At the RPBE ΔSCF on r2SCAN+rVV10 geometries level, a surface Ta atom (bonded to 3 N, and to F of the adsorbate; 0.1 Å above the adsorbate-free surface's top heavy atom; one of 5 alike) beside reacted MoF6 (split into F4Mo (on Ta) and 2 × F (on Ta)) on bare θ-TaN(0001), ending in Ta (coverage 1.12 per nm²) (remark: its lab check passed, but had no case like this; the surface is metastable, as it has a lower form; other products may be lower) shows a Ta 4f7/2 binding energy shift relative to the substrate peak of -0.35 eV.
According to r2SCAN+rVV10, the band of the Ga-Cl stretch of Cl bonded to Ga (one mode per cell) at the reacting site after the step MoO2Cl2 → MoO2Cl* + Cl* on bare (110) surface of GaAs (in-plane cell area of 1.4 nm²) (remark: the product may have lower forms) has a harmonic wavenumber of 371 cm^-1.
According to HSE06 on r2SCAN geometries, rutile GeO2 (P42/mnm) with Ta on 6.25% of the Ge sites (2.2×10²¹ cm⁻³) (periodic array of neutral dopants, at the undoped r2SCAN lattice, no spin-orbit coupling) (remark: not checked against measurements) has a magnetic moment per dopant atom of 1 Bohr magnetons, a Ta magnetic moment of 0.72 Bohr magnetons and a contribution of Ta's neighbours to the magnetic moment of -0.06 Bohr magnetons.
At the ωB97M-V/SMD//B3LYP-D4 level, the reaction in which HOCl oxidises the Ge–Ge bond of the germanium model fragment GeH2(GeH3)-GeH3 in an aqueous medium (etchant conc. 1 M, single-step oxidation, 3 added explicit H₂O) (remark: this method missed its lab check; the change with temperature is unreliable; B3LYP-D4 and ωB97M-V disagree, so the saddle may be misplaced; only the oxidant's O transfer was searched, and its Cl transfer may be much faster; ωB97M-V's barriers for Ge and SiGe are far above those from measured etch rates) shows a common logarithm of the transition-state theory (TST) rate per bond per second in 1 molar etchant at 80 °C of -9.5.
At the harmonic transition-state theory on r2SCAN+rVV10//rev-vdW-DF2 level, the reaction Ru(cymene)(chd)* → Ru(cymene)* + chd* on Ru(10-15) precovered with 5.9 O per nm² (1.69 nm² cell, chd: 1,3-cyclohexadiene, cymene: p-cymene) (remark: the same calculation in rev-vdW-DF2 missed its lab check on clean surfaces' barriers; the layer rearranges into a higher form than its reference, and a lower one may exist; an adsorbate's ring lies on the surface, and has nearly left its metal; an adsorbed state may be short-lived; it may split as it lands; the barrier may be far too high, as the path may not begin at the reactant's lowest pose; the search may have missed a lower arrangement of the layer; may be too fast, as any rise to the separated fragments isn't counted) shows a log10(k_1/s⁻¹), forward step, T = 200 °C of 5.5, a log10(k_1/s⁻¹), forward step, T = 300 °C of 6.9 and a log10(k_1/s⁻¹), forward step, T = 400 °C of 7.9.
At the hybrid DFT (HSE06) level, diffusion of the pair of substitutional As and a vacancy on Si sites along the Σ9 (221)[1-10] symmetric tilt grain boundary in diamond-cubic Si (with charge 0) (remark: not checked against measurements; the saddle's electronic state is unsure) shows a migration barrier E_m, [1-10] direction of 1.49 eV, an excess migration barrier over bulk for the easiest direction of 0.32 eV and a migration barrier in the easiest direction minus the bulk's, plus the segregation energy of -0.18 eV.
According to r2SCAN+rVV10, F2 on freestanding 1L-WS2 (molecularly adsorbed at 0.72 per nm²) (remark: not checked against measurements; at best metastable, as a reacted form is lower in r2SCAN+rVV10) has an E_ad (negative values indicate attraction to the surface) of -0.12 eV.
At the DFT (r2SCAN) level, an O atom (bonded to 1 Ga and 3 Zn; 2.94 Å from the defect) at an O vacancy with one H 2.9 Å away (charge -1; as H on metal; the missing O was bonded to 1 Ga and 2 Zn; the metals nearest to the vacant site are Ga at 1.5 Å, Zn at 1.7 Å, Zn at 1.8 Å, Zn at 2.7 Å and Ga at 3.3 Å) in amorphous In-Ga-Zn-O (In:Ga:Zn = 1:3:6) (remark: such values missed their lab check; a learned potential made the glass; metals trap two of the electrons, and in HSE06 such forms are almost never as stable as charge +1) shows a nuclear quadrupole coupling constant C_Q of ¹⁷O of -2.33 MHz and a η_Q of 0.83.
According to DFT (LDA), the perovskite compound NaTaO3 ((110) film at +2% biaxial strain, space group Pna21, pseudocubic axes a ≤ b) (remark: the same calculation in r2SCAN+rVV10 missed its lab check; functionals disagree on how polar it is; the cell is polar, so this may be a frozen ferroelectric's response; r2SCAN+rVV10 missed a lab check of how strain shifts anatase's soft mode; the soft mode is very sensitive to the pseudopotentials) has a soft-mode frequency (E ∥ a) of 93 cm^-1, a soft-mode frequency ω_s in the b direction of 93 cm^-1, a polar soft-mode frequency ω_SM along c of 39 cm^-1, a relative contribution of the soft mode to the lattice dielectric constant along a of 0.24, a soft-mode share of the b-axis lattice permittivity of 0.24 and a soft-mode fraction of the ionic dielectric constant along c of 0.97.
According to PBEsol ΔSCF on r2SCAN geometries, a P–Mg defect pair (P(C)–Mg(Si)) in 4H-silicon carbide (4H polytype, charge -1, on the C site with 4 Si at 1.89 Å and the Si site with 4 C at 1.88 to 1.89 Å, atom: P with 3 Si at 2.12 to 2.13 Å and 1 Mg at 2.32 Å, part of the defect) (remark: such values missed their lab check, which had only other elements) has a P 2p core-level shift with respect to P_Si in the +1 charge state of -4.30 eV.
At the RPBE//rev-vdW-DF2 level, HCOOH* dissociation to COOH* + H* on CO/Mo(110) with 10.7 CO species/nm² (in-plane cell area 1.12 nm²) (remark: the barrier may be too high, as the path starts above the reactants' lowest state; the reactant is unbound in this method, so this means little) shows a transition-state energy relative to the adsorbed reactant of 1.15 eV.
At the r2SCAN-D4//ωB97X-D3(BJ) level, the oxidative addition of H2O to Rh(hfac)(CO) in the gas phase, giving RhH(hfac)(OH)(CO) (hfac: hexafluoroacetylacetonate) (remark: the same calculation in ωB97M-V missed its lab check on activation energies) shows an enthalpy of activation at 298 K (singlet pathway, from separated reactants) of -22.8 kJ mol⁻¹.
At the HSE06 ΔSCF level, an O atom (bonded to 2 Si at 1.61 to 1.63 Å with an angle of 137°; 4.7 Å from the defect's centre; 5.3 Å into the amorphous SiO2 from the interface at the C face (000-1) of 4H-SiC) at an O vacancy (charge 0; 2.5 Å into the amorphous SiO2 from the interface at the C face (000-1) of 4H-SiC) in a stack of SiO2/4H-SiC (polar faces) (remark: atoms' shifts narrowly missed their lab check; one small model of the interface) shows an O 1s core-level shift relative to the same atom in the defect-free structure of -0.04 eV.
At the ωB97M-V/SMD//B3LYP-D4 level, the first intermediate in the aqueous oxidation of the Ge-Si bond of GeH(OH)2-SiH3 (a cluster model of SiGe) by H2O2 with F⁻ (3 further explicit waters, etchant at 1 mol/L, its parts already together, multistep oxidation; at this point: with the bond whole) shows a WBI(Ge–Si_leaving) of 0.54, an IAO partial charge of the central Ge of 0.67 e and an intrinsic atomic orbital (IAO) charge of the departing silicon of 0.86 e.
At the hybrid DFT (HSE06) level, substitutional Pd on the Al site (Pd(Al)) in magnesium aluminate spinel (remark: less sure for a partly filled d or f shell; the host's gap may be too narrow) shows a (2-/3-) defect level above the top of the valence band of 6.43 eV and a (2-/3-) defect level below the bottom of the conduction band of 0.75 eV.
At the DFT-PBEsol level, RbNbO3 (hexagonal, 4H polytype) (relaxed to zero stress) (remark: not checked against measurements; the perovskite cell is probably only metastable; the 4H hexagonal cell's phonons weren't tested) shows an energy with the perovskite phase taken as zero of 175.9 meV per formula unit.
According to HSE06-D3(BJ)//r2SCAN+rVV10 with a ωB97M-V cluster correction, the reaction SiH3Cl(g) → SiH3* + Cl* (dissociative adsorption) at the two atoms of one dimer (bare Ge and bare Ge) on otherwise Cl-covered Ge(001) with a (2×1) reconstruction (A = 2.56 nm² per surface cell) (remark: not checked against measurements) has an E_ads of the unreacted molecule (negative = bound) of -0.84 eV and a reaction energy relative to the separated reactants of -1.61 eV.
According to harmonic transition-state theory on r2SCAN+rVV10//rev-vdW-DF2, the reaction Ti(N(CH3)2)2Cl2* → Ti(N(CH3)2)Cl2* + N(CH3)2* on Si-terminated C54-TiSi2(111) precovered with 8.8 Cl per nm² (1.36 nm² cell) (remark: the same calculation in rev-vdW-DF2 missed its lab check on clean surfaces' barriers; the surface itself rearranges; counts from the reactant's rearranged layer; the top may be too high, as its layer is in a higher form than the reactant's; the search may have missed a lower arrangement of the layer; may include a further rebuilding of the surface; DFT didn't follow the whole path; may be too fast, as any rise to the separated fragments isn't counted) has a log10 of the reactive sticking coefficient at 300 °C, neglecting site blocking by the layer of -41.4.
According to r2SCAN+rVV10, an individual Pd atom on the (110) surface of Cu has a ΔE for adatom–surface atom exchange of -0.054 eV.
At the HSE06 on r2SCAN+rVV10 geometries level, Pca2₁ ZrO2 with 3.12% Al on cation sites and 1.56% H on anion sites (0 GPa, one Zr31AlO63H quasirandom supercell, lowest of the unconstrained ferroelectric switching paths found, 32 formula units) (remark: not checked against measurements) shows a ferroelectric switching barrier of 30.8 meV per formula unit.
According to r2SCAN on HSE06 geometries, an As–As defect pair (As(N)–As(N)) in wurtzite gallium nitride in P63mc (charge +1, spin 1/2, about Cs symmetry, nucleus: Ga with 3 N at 1.92 to 1.93 Å and 1 As at 2.28 Å, 2.28 Å from the atom with the most spin, mean of 2 alike) (remark: the isotropic part lacks core polarization; in a test radical the isotropic part was over 25% off the all-electron value) has a ⁶⁹Ga isotropic hyperfine coupling of -25.6 MHz and a b(⁶⁹Ga) (axial hf term, A∥ = a + 2b) of -1.45 MHz.
According to B3LYP-D4/C-PCM, the first transition state in the aqueous cleavage of the Si-H bond of SiH2(OH)-H by HF (3 further explicit waters, etchant at 1 mol/L, associative path; at this point: Si-F forms and 2 H transfers) has a Si(central)–H(leaving) bond length of 1.485 Å, an imaginary frequency magnitude of 569 cm^-1, a d(Si–F) of the forming bond of 1.918 Å and an angle between the incoming and leaving groups at the reaction center of 88 deg.
At the finite-field PBEsol level, those unreacted O-H bonds that were held in place (3 per cell) around the step O-H* + O-HfCl3* → (O)2HfCl2* + HCl (earlier: HfCl4 binds at O-H and loses Cl as HCl) on hydroxylated monoclinic HfO2(-111), with 2.3 terminal OH and 2.3 bridging OH per nm² (1.3 nm² cell) (remark: not checked against measurements; each bond is taken as a local mode) shows an integrated molar absorption coefficient summed over their IR stretching bands (before the step, field normal to the surface) of 54 km/mol.
At the hybrid DFT (HSE06) level, F at an O vacancy near the interface of a HfO2/SiO2 stack on Si(001) (0.1 Å deep in a-SiO2 from interface 1 (top (001) surface of Si)) (remark: one site in one model; not checked against measurements) shows an energy gained on binding F from an interstitial site 6.5 Å deep in the Si (positive if bound), with E_F at the Si valence-band maximum of 1.38 eV, a binding energy relative to interstitial F at a depth of 6.5 Å in the Si (positive if bound) with the Fermi level at Si midgap of 1.38 eV and a BE vs. interstitial F at depth 6.5 Å in Si (E_F at Si CB edge, positive = bound) of 1.31 eV.